Calculated properties

Formula  System  Theory  Remark  Lowest eigenvalue of the elastic dipole tensor in charge state -2, with the Fermi level at the VBM (positive for lattice expansion) [eV]  Elastic dipole tensor, middle principal component, q = -2, E$_F$ at VBM, positive if the defect expands the lattice [eV]  Largest elastic dipole eigenvalue at charge -2, Fermi energy at the valence-band maximum (positive if the lattice expands) [eV]
4H-SiC  Cd at the Si position (Cd$_{\mathrm{Si}}$), in its lowest form at each charge  HSE06  not checked against measurements  14.1  14.1  22.7